Computed values

| Crystal | Symmetry | Case | Functional | Result |
|---|---|---|---|---|
| Rh4Cu | I4/m | (110) surface, 12.6 Å film | DFT (PBEsol) | work function φ 4.91 eV |
| Ni3CuAl2 | Cmmm, orthorhombic | - | DFT (r2SCAN) | mean density of states in a window of roughly ±0.4 eV centred on E_F 0.455 states/eV per atom |
| CsLiTiF6(11-20) slab | P312, trigonal | 10.6 Å thick | DFT (r2SCAN) | ionization energy 7.01 eV |
| Zr2Ta2MoC5 | Cm, monoclinic | Nb-on-Ta substitution (NbTa) (site 1 of 2), 1 of 6 replaced | r2SCAN+SOC | mean density of states in a window of roughly ±0.4 eV centred on E_F 0.290 states/eV per atom |